Simulation summary

According to PBEsol, AlN (P63mc) (wurtzite structure, in tension along [2-1-13], other stresses relaxed) (remark: not checked against measurements) has a nominal tensile strain at the stress maximum of 22.5 %. At the PBEsol level, Ta (Im-3m) (in tension along [110], other stresses relaxed) (remark: not checked against measurements; in r2SCAN an instability sets in before the peak) shows a nominal tensile strain at the stress maximum of 35 %. At the RPBE level, trisilicon tetranitride (Si3N4) (P63/m) (β-Si3N4 prototype, stretched along [10-10] with all other strains free to relax) (remark: not checked against measurements; the crystal gives way abruptly) shows a nominal tensile strain at the stress maximum of 21.2 %. At the RPBE level, SiO2 (P3121) (α-quartz structure, in tension along [0001], other stresses relaxed) (remark: not checked against measurements; in r2SCAN an instability sets in before the peak) shows a nominal tensile strain at the stress maximum of 41.1 %. At the r²SCAN level, TiN (Fm-3m) (in tension along [110], other stresses relaxed) (remark: not checked against measurements; in r2SCAN an instability sets in before the peak) shows a nominal tensile strain at the stress maximum of 35 %. According to r²SCAN, aluminium oxide (Al2O3) (R-3c) (α-Al2O3 structure type, tensile axis ∥ [10-11], other σij = 0) (remark: not checked against measurements) has a nominal tensile strain at the stress maximum of 13.9 %. According to RPBE, TiSi2 (Fddd) (C54 structure, axes b < a < c, in tension along [001], other stresses relaxed) (remark: not checked against measurements; in r2SCAN an instability sets in before the peak) has a nominal tensile strain at the stress maximum of 22.5 %. According to RPBE, copper (Cu) (Fm-3m) (under uniaxial tension along [210], all other stress components relaxed) (remark: not checked against measurements) has a nominal tensile strain at the stress maximum of 7.5 %. According to RPBE, indium(III) arsenide (InAs) (F-43m) (under uniaxial tension along [110], all other stress components relaxed) (remark: not checked against measurements) has a nominal tensile strain at the stress maximum of 27.5 %. At the RPBE level, nickel monosilicide (NiSi) (Pnma) (structure type MnP, lattice parameters b < a < c, [101] tensile test under uniaxial stress conditions) (remark: not checked against measurements; not well converged with the k-mesh, so an early peak may not be real; the crystal gives way abruptly) shows a nominal tensile strain at the stress maximum of 2.8 %. At the PBEsol level, gallia (Ga2O3) (C2/m) (β-Ga2O3 structure, b < c < a, β = 104°, uniaxial tensile stress along [101]) (remark: not checked against measurements) shows a nominal tensile strain at the stress maximum of 11.3 %. At the RPBE level, niobium mononitride (NbN) (Fm-3m) (under uniaxial tension along [110], all other stress components relaxed) (remark: not checked against measurements; in r2SCAN the structure is unstable, or nearly so, even before it's strained; earlier instabilities weren't tested) shows a nominal tensile strain at the stress maximum of 6.9 %. According to PBEsol, carbon (C) (Fd-3m) (under uniaxial tension along [211], all other stress components relaxed) (remark: not checked against measurements) has a nominal tensile strain at the stress maximum of 14 %. According to r²SCAN, tantalum monocarbide (TaC) (Fm-3m) (under uniaxial tension along [100], all other stress components relaxed) (remark: not checked against measurements; in r2SCAN an instability sets in before the peak) has a nominal tensile strain at the stress maximum of 15 %. At the r²SCAN level, gallium(III) nitride (GaN) (P63mc) (wurtzite, uniaxial tension along [10-11], all other stress components relaxed) (remark: not checked against measurements) shows a nominal tensile strain at the stress maximum of 17.5 %. According to RPBE, In (I4/mmm) (body-centred tetragonal structure, in tension along [100], other stresses relaxed) (remark: not checked against measurements; in r2SCAN the structure is unstable, or nearly so, even before it's strained; so low a stress is rough, and there may be a later peak; the functionals may not fail in the same way; earlier instabilities weren't tested) has a nominal tensile strain at the stress maximum of 10 %. At the RPBE level, NiAl (Pm-3m) (in tension along [100], other stresses relaxed) (remark: not checked against measurements; in r2SCAN an instability sets in before the peak) shows a nominal tensile strain at the stress maximum of 57.5 %. According to PBEsol, indium(III) phosphide (InP) (F-43m) (under uniaxial tension along [211], all other stress components relaxed) (remark: not checked against measurements) has a nominal tensile strain at the stress maximum of 20 %. At the r²SCAN level, zirconium mononitride (ZrN) (Fm-3m) (under uniaxial tension along [100], all other stress components relaxed) (remark: not checked against measurements; in r2SCAN an instability sets in before the peak) shows a nominal tensile strain at the stress maximum of 12.5 %. According to r²SCAN, strontium titanium oxide (SrTiO3) (Pm-3m) (cubic perovskite structure, in tension along [110], other stresses relaxed) (remark: not checked against measurements; in r2SCAN the structure is unstable, or nearly so, even before it's strained; run without spin, though a magnetic state lies lower at the highest stress; earlier instabilities weren't tested) has a nominal tensile strain at the stress maximum of 40 %. At the PBEsol level, tantalum trialuminide (TaAl3) (I4/mmm) (D022 structure, in tension along [110], other stresses relaxed) (remark: not checked against measurements) shows a nominal tensile strain at the stress maximum of 17.5 %. According to PBEsol, nickel (Ni) (Fm-3m) (under uniaxial tension along [110], all other stress components relaxed) (remark: not checked against measurements) has a nominal tensile strain at the stress maximum of 8.5 %. According to RPBE, moly disilicide (MoSi2) (I4/mmm) (C11b structure, uniaxial tension along [101], all other stress components relaxed) (remark: not checked against measurements; in r2SCAN an instability sets in before the peak) has a nominal tensile strain at the stress maximum of 15 %. According to RPBE, tungsten monocarbide (WC) (P-6m2) (WC structure, under uniaxial tensile stress along [10-10]) (remark: not checked against measurements) has a nominal tensile strain at the stress maximum of 22.5 %.